Q: What does HSE06 hybrid DFT give for an In-on-Ga antisite in InGaZnO4 glass (remark: this method missed its lab check; a learned potential made the glass; only 2 of 6 sites gave a value)?
A: The standard deviation over sites of the vertical charge transition level above the VBM, charge -2 to -1 is 0.04 eV.

Q: What does HSE06 hybrid DFT give for a substitutional Mo impurity at the Al site in Al2O3 glass (remark: this method missed its lab check; a learned potential made the glass; often inside a band)?
A: The standard deviation over sites of the vertical charge transition level above the VBM, charge +2 to +3 is 0.29 eV.

Q: What does HSE06 hybrid DFT give for the O vacancy in HfSiO4 glass (remark: this method missed its lab check; a learned potential made the glass; only 5 of 12 sites gave a value)?
A: The standard deviation over sites of the vertical charge transition level above the VBM, charge -1 to -2 is 0.19 eV.